First-principles data

Ti$_5$Ru$_4$Al in P4/mmm
functional: r²SCAN
bulk modulus K: 198 GPa

MgVAsO$_6$ in P$\bar{3}$1c
functional: r²SCAN
bulk modulus K: 145 GPa

Sc$_3$Co$_2$Ag in P4/mmm
functional: r²SCAN
bulk modulus K: 93 GPa

huangite CaAl$_6$(SO$_4$)$_4$(OH)$_{12}$
functional: r2SCAN+rVV10
bulk modulus K: 72 GPa

ScTi$_5$Ir$_6$ in Immm
functional: r²SCAN
bulk modulus K: 230 GPa

V2GaSn2 in Cmce
functional: r²SCAN
bulk modulus K: 100 GPa

SrNb2O6 in P21/c
functional: r²SCAN
bulk modulus K: 119 GPa

zinc sulphate in F$\bar{4}$3m
functional: r²SCAN
bulk modulus K: 79 GPa